Simulation summary

| crystal | system | method | remark | result |
|---|---|---|---|---|
| clean W(110) | reaction C2H5S* + H2 → EtSH + H* at a full inhibitor layer of ethanethiol (bound by EtSH → C2H5S* + ½ H2; 6.1 per nm²), 1.48 nm² periodic slab, gas held at 10 Pa | transition-state theory on r2SCAN+rVV10 | this method missed its lab check on layers' densities and losses; a higher saddle may lie on the way; an unconfirmed saddle; the saddle covers only an earlier part of the step | log10(ν / s⁻¹) of the reaction out of the adsorbed state at 250 °C 8.8; common logarithm of the forward reaction rate coefficient (per second, from the adsorbed state) at 250 °C 2.1; log10 of the fraction of impinging molecules that react at 250 °C -12.5 |
| a-SiO2 with an OH site density of 4.1 sites/nm² | reaction O-H* + CoCp(CO)2 → O-Co(CO)2* + CpH (CoCp(CO)2 = dicarbonyl(cyclopentadienyl)cobalt) at a full inhibitor layer of (dimethylamino)trimethylsilane (bound by SiMe3(NMe2) + H* → SiC3H9* + C2H7N; 2.8 per nm²), less one molecule per cell,, 1.45 nm² periodic slab, gas held at 10 Pa | transition-state theory on r2SCAN+rVV10 | not checked against measurements; one patch of a glass that a learned potential made; the slab has a lower form; with estimated vibrations | log10(ν / s⁻¹) of the reaction out of the adsorbed state at 250 °C 12.8; common logarithm of the forward reaction rate coefficient (per second, from the adsorbed state) at 250 °C -7.9 |
| clean Ru(0001) | reaction [C4H9S]* + CoCp2 → C5H5* + [C4H9S]Co(C5H5) (CoCp2 = bis(cyclopentadienyl)cobalt) at a full inhibitor layer of butanethiol (bound by BuSH → C4H9S* + ½ H2; 5.7 per nm²), less one molecule per cell,, 1.57 nm² periodic slab, gas held at 10 Pa | transition-state theory on r2SCAN+rVV10 | not checked against measurements; from a constrained structure, not a true saddle; the true top may be higher; with estimated vibrations | log10(ν / s⁻¹) of the reaction out of the adsorbed state at 250 °C 11.7; common logarithm of the forward reaction rate coefficient (per second, from the adsorbed state) at 250 °C -5.8 |
| Mo native oxide, modeled as a-MoO3 with 4.1 OH/nm² | reaction O-H* + Hf(NMe2)4 → O-Hf(NMe2)3* + HNMe2 (Hf(NMe2)4 = tetrakis(dimethylamido)hafnium) at a full inhibitor layer of 3-hexyne (bound by hexyne + H* → C6H11*; 2.7 per nm²), 1.46 nm² periodic slab, gas held at 10 Pa | transition-state theory on r2SCAN+rVV10 | not checked against measurements; a lower path may exist; from a constrained structure, not a true saddle; one patch of a glass that a learned potential made; the true top may be higher; with estimated vibrations | log10(ν / s⁻¹) of the reaction out of the adsorbed state at 250 °C 11.8 |
| a-HfO2 with an OH site density of 6.7 sites/nm² | reaction [C4H9S]* + Y(MeCp)3 → MeCp* + [C4H9S]Y(MeCp)2 (Y(MeCp)3 = tris(methylcyclopentadienyl)yttrium) at a full inhibitor layer of butanethiol (bound by BuSH + OH* → C4H9S* + H2O; 3.3 per nm²), less one molecule per cell,, 1.19 nm² periodic slab, gas held at 10 Pa | transition-state theory on r2SCAN+rVV10 | not checked against measurements; from a constrained structure, not a true saddle; one patch of a glass that a learned potential made; the constraint may raise the top; the products lie above the transition state; with estimated vibrations | log10(ν / s⁻¹) of the reaction out of the adsorbed state at 250 °C 13.1; common logarithm of the forward reaction rate coefficient (per second, from the adsorbed state) at 250 °C -10.2 |
| bare Cu(110) | reaction Ru(EtCp)2 → Ru(EtCp)* + EtCp* (Ru(EtCp)2 = bis(ethylcyclopentadienyl)ruthenium), 1.08 nm² cell, gas at 10 Pa | transition-state theory on r2SCAN+rVV10 | this method missed its lab check on sticking probabilities; crowded by its periodic images; the saddle covers only part of the step; with estimated vibrations | log10(ν / s⁻¹) of the reaction out of the adsorbed state at 250 °C 12.4; common logarithm of the forward reaction rate coefficient (per second, from the adsorbed state) at 250 °C 3.1 |
| bare TiN(100) | reaction Mo(cht)(CO)3 → C10H7MoO3* + H* (by C-H scission, on the surface's metal atoms; Mo(cht)(CO)3 = tricarbonyl(cycloheptatriene)molybdenum) at a full inhibitor layer of bis(dimethylamino)dimethylsilane (bound by SiMe2(NMe2)2 → SiC4H12N* + C2H6N*; 1.1 per nm²), less one molecule per cell,, 1.78 nm² cell, gas at 10 Pa | transition-state theory on r2SCAN+rVV10 | not checked against measurements; with estimated vibrations | log10(ν / s⁻¹) of the reaction out of the adsorbed state at 250 °C 13.1; common logarithm of the forward reaction rate coefficient (per second, from the adsorbed state) at 250 °C -0.4 |
| Ru(0001) surface covered by disordered RuO2 with 3.8 OH/nm² (Ru native-oxide model) | reaction Zr(NMe2)4 → C8H23N4Zr* + H* (by C-H scission; Zr(NMe2)4 = tetrakis(dimethylamido)zirconium), 1.57 nm² periodic slab, gas held at 10 Pa | transition-state theory on r2SCAN+rVV10 | this method missed its lab check on sticking probabilities; includes a change of the surface's moments; includes a rearrangement of the surface; its electronic state is in doubt; one patch of a glass that a learned potential made; with estimated vibrations | log10(ν / s⁻¹) of the reaction out of the adsorbed state at 250 °C 12.8; common logarithm of the forward reaction rate coefficient (per second, from the adsorbed state) at 250 °C -0.7 |
| amorphous Al2O3 with 7.2 OH per nm² plus the O-MoOF3* groups left by O-H* + MoOF4 → O-MoOF3* + HF | reaction MoOF3* + H2 → MoHF3(OH)*, 1.11 nm² periodic slab, gas held at 10 Pa | transition-state theory on r2SCAN+rVV10 | not checked against measurements; a lower path may exist; one patch of a glass that a learned potential made; the slab has a lower form; with estimated vibrations | log10(ν / s⁻¹) of the reaction out of the adsorbed state at 250 °C 10.6; common logarithm of the forward reaction rate coefficient (per second, from the adsorbed state) at 250 °C -9.0 |
| clean Mo(110) | reaction MoF6 → MoF6* (between the inhibitors) at a full inhibitor layer of butanal (bound by butanal → C4H7O* + ½ H2; 5.9 per nm²), less one molecule per cell,, 1.54 nm² periodic slab, gas held at 10 Pa | transition-state theory on r2SCAN+rVV10 | not checked against measurements; from a constrained structure, not a true saddle; the adsorbed precursor is ionized, so this holds only at about one per cell; the top may be a constrained point on the way into the layer; with estimated vibrations | log10(ν / s⁻¹) of the reaction out of the adsorbed state at 400 °C 12.2; common logarithm of the forward reaction rate coefficient (per second, from the adsorbed state) at 400 °C 8.6 |
| clean Ir(111) | reaction Hf(NMe2)4 → Hf(NMe2)3* + NMe2* (Hf(NMe2)4 = tetrakis(dimethylamido)hafnium), 1.02 nm² periodic slab, gas held at 10 Pa | transition-state theory on r2SCAN+rVV10 | this method missed its lab check on sticking probabilities; crowded by its periodic images; the saddle may be that of another motion; with estimated vibrations | log10(ν / s⁻¹) of the reaction out of the adsorbed state at 250 °C 13.8; common logarithm of the forward reaction rate coefficient (per second, from the adsorbed state) at 250 °C 6.3 |
| dimerized (100) face of Si0.5Ge0.5 (2×1 reconstruction, every dimer atom singly H-terminated) | reaction Ge-H* + Si3H8 → Ge-SiH3* + SiH3(SiH3), 1.22 nm² periodic slab, gas held at 10 Pa | transition-state theory on r2SCAN+rVV10 | this method missed its lab check on sticking probabilities; one random arrangement of the alloy; with estimated vibrations | log10(ν / s⁻¹) of the reaction out of the adsorbed state at 250 °C 12.0; common logarithm of the forward reaction rate coefficient (per second, from the adsorbed state) at 250 °C -8.0 |